| compound | space group | case | theory | remark | result |
|---|---|---|---|---|---|
| Al2AsPO8 | I-4 | Cd replacing Al, 1 in 4 | PBE+D3 | doubtful | total magnetic moment per cell 0.000 μ_B; maximum local spin moment 0.000 μ_B |
| graphite (C) | P6_3/mmc | neutral monovacancy (site 1 of 2), 48-atom cell | rVV10 | doubtful | total magnetic moment per cell 0.468 μ_B; maximum local spin moment 0.060 μ_B |
| Al3InN4 | P-43m | neutral N vacancy, 32-atom cell | SCAN | - | total magnetic moment per cell 0.967 μ_B; maximum local spin moment 0.059 μ_B |
| Se | P3_121 | substitutional Cl dopant, 3.7% Cl | PBE+D4 | doubtful | total magnetic moment per cell 0.035 μ_B; maximum local spin moment 0.006 μ_B |
| BiSbSe2Te | - | I replacing Te in a sheet, 25% I | HSE03 | doubtful | total magnetic moment per cell 0.500 μ_B; maximum local spin moment 0.038 μ_B |
| Sc4YN5 | R-3m | Si replacing N (site 2 of 3), 1 in 15 | PBEsol | doubtful | total magnetic moment per cell 0.002 μ_B; maximum local spin moment 0.000 μ_B |
| SnAlCuO4 | Imma | N replacing O (2-fold site), 4.17% N | PBE | - | total magnetic moment per cell 1.632 μ_B; maximum local spin moment 0.259 μ_B |
| VW2NbS8 | Pmm2 | Cl substituting for S (site 3 of 4), 1 in 16 | vdW-DF | doubtful | total magnetic moment per cell 1.523 μ_B; maximum local spin moment 0.580 μ_B |
| AlGa3Sb4 | R3m | Ti replacing Ga (site 1 of 3), 1 in 12 | r2SCAN | - | total magnetic moment per cell 0.998 μ_B; maximum local spin moment 0.857 μ_B |
| SiGeN2O | P21 | As substituting for O, 25% As | r2SCAN | - | total magnetic moment per cell 1 μ_B; maximum local spin moment 0.399 μ_B |
| TiO2 | Pnma | N replacing O (2-fold site), 1 in 16 | PBEsol | doubtful | total magnetic moment per cell 1 μ_B |
| NbTaLi2O6 | R3 | neutral Li-on-Nb antisite, 40-atom cell | PW91 | - | total magnetic moment per cell 4 μ_B; maximum local spin moment 0.519 μ_B |
| TiPBr | - | neutral P-on-Ti antisite in a sheet, 36-atom cell | PBEsol | doubtful | total magnetic moment per cell 0.500 μ_B; maximum local spin moment 0.031 μ_B |
| ZnMgO2 | P3m1 | Ga replacing Zn (site 3 of 3), 16.7% Ga | HSEsol | doubtful | total magnetic moment per cell 0.212 μ_B; maximum local spin moment 0.081 μ_B |
| Al2CoO4 | Fd-3m | neutral Al-on-Co antisite, 56-atom cell | PBEsol | doubtful: the moment doesn't fit the electron count, so bands are partly filled on this k-mesh | total magnetic moment per cell 2.931 μ_B; maximum local spin moment 2.227 μ_B |
| GaIn3N4 | P3m1 | neutral In vacancy (site 2 of 3), 32-atom cell | HSE06 | - | total magnetic moment per cell 3 μ_B; maximum local spin moment 0.579 μ_B |